First-principles data

formula & case & theory & remark & result \\
\hline
OH-terminated amorphous HfO$_2$ (6.7 OH nm⁻²) & reaction O-H* + HfCp2Cl2 → O-Hf(C5H5)2Cl* + HCl (HfCp2Cl2 = dichlorobis(cyclopentadienyl)hafnium) at a full inhibitor layer of butanethiol (bound by BuSH + OH* → C4H9S* + H2O; 3.3 per nm²), less one molecule per cell,, slab cell with a surface area of 1.19 nm² & HSE06-D3(BJ)//r2SCAN+rVV10 & not checked against measurements; one patch of a glass that a learned potential made & overall reaction energy, separated reactants to separated products -0.28 eV \\
the reaction NCHO* + O* → NCO* + OH* on Cu(111) & - & RPBE//rev-vdW-DF2 & not checked against measurements & ΔE of reaction with adsorbates at infinite separation -1.22 eV \\
elementary step MoCl$_5$* + * → MoCl$_4$* + Cl* on Mo(321) & - & r2SCAN+rVV10//rev-vdW-DF2 & this method puts whole depositions too far uphill & ΔE of reaction with adsorbates at infinite separation -1.27 eV \\
unpassivated TiN(100) surface & reaction RuO4 → RuO3* + O* (dissociative adsorption), lateral cell area of 1.16 nm² & r2SCAN+rVV10 & not checked against measurements; other bonds change too & energy change on going from the separated reactants to the product -7.80 eV \\
the reaction Al(CH3)F2* → Al(CH3)F* + F* on Al-terminated RuAl(100) & - & RPBE//rev-vdW-DF2 & this method puts whole depositions too far uphill & ΔE of reaction with adsorbates at infinite separation 0.67 eV \\
amorphous SiO2 with 4.1 OH per nm², carrying the product of O-H* + RuCpEt(CO)2 → O-Ru(C5H5)(CO)2* + C2H6 & reaction Ru(C5H5)(CO)2* + H2 → RuH(CO)2* + CpH, slab cell with a surface area of 1.45 nm² & r2SCAN+rVV10 & not checked against measurements; one patch of a glass that a learned potential made; other bonds change too; the precursor's own reaction is doubtful; the slab has a lower form & ΔE, separated reactants → adsorbed products 1.03 eV; energy cost of desorbing the volatile by-product 0.27 eV \\
elementary step AlH$_2$I* + * → AlH$_2$* + I* on Al$_3$Ti(110) with Al termination & - & rev-vdW-DF2 & this method puts whole depositions too far uphill & ΔE of reaction with adsorbates at infinite separation 0.18 eV \\
Rh(CH$_2$CHCH$_2$)$_2$* + O* → Rh(CH$_2$CHCH$_2$)(CH$_2$CHCH)* + OH* on Rh(211) & - & r2SCAN+rVV10//rev-vdW-DF2 & this method puts whole depositions too far uphill; the slab's lower magnetic state isn't used & ΔE of reaction with adsorbates at infinite separation -0.45 eV \\
breakdown of COH already adsorbed on tungsten (110) into OH* and adsorbed C & - & rev-vdW-DF2 & not checked against measurements & ΔE of reaction with adsorbates at infinite separation -1.26 eV \\
the reaction Ru(Me-amd)2* + H* → Ru(Me-amd)* + HMe-amd* on Ru(10-11) & HMe-amd: N,N'-dimethylacetamidine, Me-amd: N,N'-dimethylacetamidinate & optB88-vdW//rev-vdW-DF2 & this method puts whole depositions too far uphill & ΔE of reaction with adsorbates at infinite separation 0.47 eV \\
the reaction CHNH2* → CHNH* + H* on Ir(111) & - & r2SCAN+rVV10//rev-vdW-DF2 & not checked against measurements & ΔE of reaction with adsorbates at infinite separation 0.09 eV \\
Ge(001)-(2×1) with all other surface sites capped by H & reaction Si3H8(g) → Si2H5* + SiH3* (dissociative adsorption) at the two atoms of one dimer (bare Ge and bare Ge), lateral cell area of 2.56 nm² & RPBE//r2SCAN+rVV10 & not checked against measurements; one fragment hasn't reached its own site; other bonds change too & energy change on going from the separated reactants to the product 0.82 eV \\
amorphous WO$_3$ with 4.1 OH/nm² (model of the native oxide on W) & reaction Ru(C6H6)(chd) → C12H13Ru* + H* (by C-H scission; Ru(C6H6)(chd) = (benzene)(1,3-cyclohexadiene)ruthenium), slab cell with a surface area of 1.46 nm² & rev-vdW-DF2//r2SCAN+rVV10 & not checked against measurements; one patch of a glass that a learned potential made & ΔE, separated reactants → adsorbed products 0.12 eV \\
unpassivated (010)-oriented NiSi (Pnma axes, with b the smallest lattice constant) & reaction BuSH → C4H9S* + H* (by C-H scission; BuSH = butanethiol), slab cell with a surface area of 1.13 nm² & rev-vdW-DF2//r2SCAN+rVV10 & not checked against measurements; the slab has a lower form & ΔE, separated reactants → adsorbed products -0.22 eV \\
organosilicate glass (SiCOH) with two methyl groups to three Si (modelled as Si27C18O45H54) & reaction Si-CH3 + H2 → Si-H + CH4 of one molecule with one Si-CH3 bond, at one 1.83 Å bond picked for a low transition state, with the attacked Si bonded to 3 O and 1 C, and the leaving C to 3 H and 1 Si at angles of 110°, 111° and 113° to the bond & PBE0-D3(BJ) on r2SCAN+rVV10 geometries & the same calculation in r2SCAN+rVV10 missed its lab check on reaction energies; the glass is a bond-switching model & reaction energy ΔE (from the isolated molecule and bare glass, byproduct released as gas, negative if favorable) -0.09 eV \\
hydrogen-free a-SiOC containing 9 at.% carbon (Si$_{42}$C$_{10}$O$_{64}$ cell) & reaction Si-C + H2 → Si-H + H-C of one molecule with one Si-C bond, local environment of one typical 1.89 Å bond: 2 O and 2 C around the attacked Si, 4 Si around the leaving C, whose remaining bonds make 84°, 103° and 112° with that bond & PBE0-D3(BJ) on r2SCAN+rVV10 geometries & the same calculation in r2SCAN+rVV10 missed its lab check on reaction energies; the glass is a bond-switching model & energy change on reaction, starting from the free gas and the gas-free glass (negative when favoured) 0.57 eV \\